r2SCAN run on amorphous Ga-Zn oxide (Ga:Zn = 5:1), O atom (bonded to 3 Ga; 3.56 Å from the defect) at interstitial H (charge +1; as a hydroxyl; nearest metals Ga at 2.5 Å, Ga at 2.5 Å, Ga at 2.8 Å, Zn at 3.1 Å and Zn at 3.3 Å) (remark: such values missed their lab check; a learned potential made the glass) finished: ¹⁷O NMR quadrupolar coupling parameter C_Q = 6.26 MHz, asymmetry parameter η of the electric field gradient tensor = 0.60
r²SCAN with semicore states run on a-InGaO (In:Ga = 1:2), O atom (bonded to 2 In and 1 Ga at 1.86 to 2.10 Å), defect-free, quenched sample 3 (remark: such values missed their lab check; a learned potential made the glass) finished: ¹⁷O NMR quadrupolar coupling parameter C_Q = 6.12 MHz
HSE06 on r²SCAN geometries run on a-GaZnO (Ga:Zn = 1:5), O atom (bonded to 4 Zn; 3.81 Å from the defect) at an O vacancy (charge +2; the missing O was bonded to 1 Ga and 2 Zn; nearest metals Zn at 1.8 Å, Zn at 1.8 Å, Ga at 2.9 Å, Zn at 3.1 Å and Zn at 3.5 Å) (remark: such values missed their lab check; a learned potential made the glass) finished: ¹⁷O NMR quadrupolar coupling parameter C_Q = 2.86 MHz
LAK on r²SCAN geometries run on a-InZnO (In:Zn = 5:1), O atom (bonded to 4 In at 2.10 to 2.27 Å), defect-free, quenched sample 4 (remark: such values missed their lab check; a learned potential made the glass) finished: ¹⁷O NMR quadrupolar coupling parameter C_Q = 2.29 MHz
r²SCAN with semicore states run on amorphous In-Ga-Zn oxide (In:Ga:Zn = 2:1:3), O atom (bonded to 2 In and 2 Zn at 2.03 to 2.32 Å), defect-free, quenched sample 6 (remark: such values missed their lab check; a learned potential made the glass) finished: ¹⁷O NMR quadrupolar coupling parameter C_Q = -2.55 MHz
HSE06 on r²SCAN geometries run on a-GaZnO (Ga:Zn = 1:1), O atom (bonded to 1 Ga and 3 Zn; 2.61 Å from the defect) at an O vacancy (charge 0; the missing O was bonded to 1 Ga and 3 Zn; nearest metals Zn at 1.5 Å, Zn at 1.6 Å, Zn at 1.9 Å, Ga at 1.9 Å and Zn at 3.7 Å) (remark: such values missed their lab check; a learned potential made the glass; the sign means little, as η is near 1) finished: ¹⁷O NMR quadrupolar coupling parameter C_Q = 2.45 MHz
r2SCAN run on amorphous In-Zn oxide (In:Zn = 1:3), O atom (bonded to 1 In and 3 Zn; 3.11 Å from the defect) at interstitial H (charge -1; as H on metal; nearest metals In at 1.8 Å, Zn at 2.5 Å, Zn at 2.6 Å, Zn at 2.7 Å and Zn at 3.2 Å) (remark: such values missed their lab check; a learned potential made the glass; usually not the lowest form at this charge) finished: ¹⁷O NMR quadrupolar coupling parameter C_Q = -1.80 MHz, asymmetry parameter η of the electric field gradient tensor = 0.74
LAK on r²SCAN geometries run on amorphous multicomponent oxide with In, Ga and Zn cations in a mole ratio of 2:3:1, O atom (bonded to 2 Ga and 1 Zn; 3.08 Å from the defect) at an O vacancy holding one H (charge -1; as H on metal; the missing O was bonded to 1 In, 2 Ga and 1 Zn; nearest metals Ga at 1.6 Å, Ga at 1.8 Å, Zn at 2.5 Å, In at 2.8 Å and Ga at 3.3 Å) (remark: such values missed their lab check; a learned potential made the glass; metals trap two of the electrons, and in HSE06 such forms are almost never as stable as charge +1) finished: ¹⁷O NMR quadrupolar coupling parameter C_Q = 4.72 MHz
r²SCAN with semicore states run on a-InZnO (In:Zn = 1:2), O atom (bonded to 3 In and 1 Zn at 2.02 to 2.30 Å), defect-free, quenched sample 3 (remark: such values missed their lab check; a learned potential made the glass) finished: ¹⁷O NMR quadrupolar coupling parameter C_Q = 2.98 MHz
r2SCAN run on amorphous InGaZnO4 of low density (5.53 g/cm³), O atom (bonded to 1 In, 1 Ga and 1 Zn; to 1 In, 1 Ga and 2 Zn without the defect; 2.25 Å from the defect) at an O vacancy (charge +2; the missing O was bonded to 1 In, 1 Ga and 2 Zn; nearest metals Zn at 1.5 Å, Ga at 2.3 Å, In at 2.4 Å, Ga at 3.2 Å and Zn at 3.3 Å) (remark: such values missed their lab check; a learned potential made the glass) finished: ¹⁷O NMR quadrupolar coupling parameter C_Q = 3.89 MHz, asymmetry parameter η of the electric field gradient tensor = 0.43
r²SCAN with semicore states run on amorphous In2O3, O atom (bonded to 4 In at 2.11 to 2.26 Å) (the lower in coupling of 2 such), defect-free, quenched sample 6 (remark: such values missed their lab check; a learned potential made the glass) finished: ¹⁷O NMR quadrupolar coupling parameter C_Q = -1.82 MHz
LAK on r²SCAN geometries run on amorphous In-Ga oxide (In:Ga = 3:1), O atom (bonded to 4 In; 3.56 Å from the defect) at an O vacancy (charge 0; the missing O was bonded to 3 In and 1 Ga; nearest metals In at 1.5 Å, In at 2.4 Å, Ga at 2.5 Å, In at 2.6 Å and In at 2.8 Å) (remark: such values missed their lab check; a learned potential made the glass; it may ionize in a larger cell; includes a lasting rearrangement of the glass) finished: ¹⁷O NMR quadrupolar coupling parameter C_Q = 1.02 MHz